DFT results

PET-MAD-S 1.6 (machine-learned potential) gives a neutral Ir-on-W antisite (IrW) (site 3 of 5) in CuIr₅MoW₅ in No. 6 (24-atom simulation cell, with respect to the elemental phases) a defect formation enthalpy ΔHf of -0.19 eV.